We ran r2SCAN on Ag-doped Ir Σ5 (210)[001] symmetric tilt grain boundary (fcc) (solute on the Ir site 1.9 Å away from the interface plane, boundary area of 0.83 nm² per solute atom) (remark: this method missed its lab check) and found that its segregation energy from a substitutional site in bulk Ir (negative if bound) is -0.53 eV. When P at the Ir/TiN coincidence phase boundary with (111) planes facing each other and Ti-terminated TiN (1.02 nm² of interface per solute atom, surface cell ratio 16:13, relative rotation 13.9°, residual TiN strain 0.8% / 0.8%) is calculated with RPBE (remark: not checked against measurements; an idealized interface, with no sites tried inside the TiN), the segregation energy from a substitutional site in bulk Ir (negative if bound) (most stable site) is -0.98 eV.